According to r2SCAN+rVV10, hafnium tin selenide (Hf$_{2}$SnSe$_{6}$) (space group C2/m, no. 12) has a formation energy per atom of -1.15 eV/atom.

According to DFT (PBEsol), chromium gallium germanide (Cr$_{6}$GaGe) (space group Pm-3, no. 200) (+2.4% biaxial strain parallel to (001)) has a near-Fermi-level density of states (DOS, window half-width ≈ 0.2 eV) of 0.788 states/eV per atom, a strain energy E$_{s}$ of 19.06 meV per atom and a ⟨σ$_{∥}$⟩ (tension positive) of 10.95 GPa.

At the DFT (PBEsol) level, ruthenium gallium oxide (RuGaO$_{3}$) (space group R-3, no. 148) (lattice fixed to that of RuAlO$_{3}$) shows a near-Fermi-level density of states (DOS, window half-width ≈ 0.2 eV) of 0.403 states/eV per atom, a spin polarization ratio near the Fermi energy of -82.63 % and a largest on-site spin moment of 0.868 Bohr magnetons.

At the r2SCAN meta-GGA level, CdI3 (space group C2) shows a calculated E$_{g}$^dir of 2.232 eV.

According to DFT (PBEsol), Cs4Pd2Te3Se (space group Pm) has a mean atomic volume of 35.2 A^3/atom.

According to r2SCAN meta-GGA, AsBiLa$_{2}$ (space group Imma, no. 74) has a formation energy per atom of -1.54 eV/atom.

According to PET-MAD-S 1.6 (machine-learned potential), RbAg2TlSe2 (space group P-3m1) (P-3m1 order with 62% unlike pairs) has a total energy minus that of the P-3m1 configuration in which 25% of pairs are unlike of 10.02 meV per atom.

At the HSE06+D3(BJ) level, AlFS (space group P-1, no. 2) shows a mean atomic volume of 16.3 A^3/atom.